Calculated properties

HSE run on InBNP (C2/m) finished: mean electron mass = 0.53 electron masses
MACE-MPA-0 (machine-learned potential) run on Ir-Cu-Al compound Ir₅CuAl₄ (P4/mmm), -1% (001) biaxial strain finished: energy relative to the unstrained cell = 2.943 meV/atom, mean in-plane stress, positive in tension = -3.455 GPa
MACE-MPA-0 (machine-learned potential) run on Mn-Co-Ga compound MnCo₃Ga₂ (P3̄m1) (remark: without LO-TO splitting) finished: top optical phonon = 249 cm⁻¹
HSE run on Ag-In-Sn compound Ag₈In₃Sn (R3m), +3% [0001] uniaxial strain (remark: doubtful) finished: density of states within about 0.4 eV of the Fermi level = 0.312 states/eV per atom